Compound	Space group	System	Functional	Remark	Result
monoclinic BaLuLiTe$_3$	P2$_1$/m, no. 11	-	HSE06 hybrid DFT	-	enthalpy of formation -1.65 eV/atom
SrAg5	F-43m	-	MS-PBEl	-	mean density of states in a window of roughly ±0.2 eV centred on E$_F$ 0.465 states/eV per atom
Hf2Sn3Te10	P-3m1	-2% biaxial strain in the (0001) plane	HSE06+D3(BJ)	-	mean density of states in a window of roughly ±0.4 eV centred on E$_F$ 0.204 states/eV per atom
orthorhombic BaSe$_2$Mo$_2$O$_{11}$	Cmc2$_1$, no. 36	biaxially strained by +0.75% in the (010) plane	DFT (PBEsol)	-	computed E$_g$ 2.42 eV
2H-CuAlO2	P63/mmc	+0.8% uniaxial strain along [11-20]	r2SCAN meta-GGA	-	computed E$_g$ 2.26 eV
orthorhombic Ba$_2$SrCaP$_2$O	Cmcm, no. 63	-	DFT (PBEsol)	-	hole conductivity effective mass (directional harmonic mean) 0.248 m_e; energy relative to the Immm ordering -8.145 meV atom⁻¹
monoclinic As$_8$SeS$_5$	C2/m, no. 12	-	rev-vdW-DF2	doubtful: it relaxed to a cell whose proportions differ from the given one's by over 8%	volume per atom 21.2 Å^3/atom
trigonal Zn$_3$Ga$_3$Si$_2$TaO$_{14}$	P321, no. 150	-	r2SCAN meta-GGA	-	effective mass of electrons 0.35 m_e
CdI$_2$	-	nanosheet	PET-MAD-S 1.6 (machine-learned potential)	-	enthalpy of formation -0.86 eV/atom
Tl2SeCl4Br2	I4/mmm	-	DFT (PBEsol)	-	computed smallest direct gap 2.225 eV
tetragonal TaNi$_6$As	P4/mmm, no. 123	-	HSE06 hybrid DFT	-	computed E$_g$ 0.00 eV
Zr2IrRh3	R-3m	-	r2SCAN meta-GGA	-	volume per atom 16.5 Å^3/atom
trigonal Nb$_3$TeS$_5$	P31m, no. 157	-	mTASK	-	computed E$_g$ 0.00 eV
tetragonal Fe$_2$NiZnC	P4/mmm, no. 123	FM configuration	r2SCAN meta-GGA	-	magnetic moment per atom 0.97 μB per atom
C8H12N4	P-1	+1.2% uniaxial strain along [001]	rVV10	-	computed E$_g$ 2.90 eV
CrAgNi2	F222	-	DFT (PBEsol)	-	magnetic moment per atom 0.00 μB per atom
NiBi2O6	P42/mnm	spins ferromagnetic	WC	-	magnetic moment per atom 0.23 μB per atom
ScZrP2	R-3m	-2.4% uniaxial strain along [0001]	optB88-vdW	-	mean density of states in a window of roughly ±0.2 eV centred on E$_F$ 0.387 states/eV per atom; mean Fermi speed 6.030 10⁵ m/s
Li2LaSi2	P4/mmm	-	vdW-DF2	-	enthalpy of formation -0.39 eV/atom
pyrite-type SiN$_2$	-	+2.4% uniaxial deformation along [001]	HSE06 hybrid DFT	-	effective mass of electrons 0.59 m_e
VRh3	Pm-3m	-	DFT (PBEsol)	-	mean density of states in a window of roughly ±0.2 eV centred on E$_F$ 0.588 states/eV per atom; mean Fermi speed 4.902 10⁵ m/s
triclinic C$_{20}$H$_{16}$Cl$_4$Cu$_4$As$_4$	P-1, no. 2	-	r2SCAN+D3(BJ)	doubtful	effective mass of electrons 4.35 m_e
orthorhombic WSn$_2$	Fddd, no. 70	-	r2SCAN+rVV10	-	volume per atom 20.7 Å^3/atom
monoclinic HfTaSeTe$_3$	Pm, no. 6	biaxially strained by -1% in the (001) plane	HISS	-	computed E$_g$ 0.00 eV